Simulation summary

Compound & Case & Method & Remark & Result \\
\hline
gas-phase dissociative ionization e⁻ + Si(vinyl)2 → Si(vinyl)⁺ + C2H3 + 2 e⁻ & - & B2GP-PLYP-D3(BJ)//ωB97X-D3(BJ) & not checked against measurements & thermodynamic energy threshold E_thr at 0 K 10.39 eV \\
Ru(0001), with a quarter layer of O in hcp hollows (2×2) & surface Ru atom (bonded to 9 Ru, and to 2 C of the adsorbate; 1.0 Å below the adsorbate-free surface's top heavy atom) beside intact adsorbed 1,3-dimethylimidazol-2-ylidene, coverage 0.99 per nm² & PBEsol ΔSCF on r2SCAN+rVV10 geometries & its lab check passed, but had no case like this; a bond of the surface opens & Ru 3d5/2 binding energy (referenced to the Fermi level, calibrated to one measured line) 279.89 eV; Ru 3d5/2 relative binding energy (substrate line set to zero) -0.10 eV \\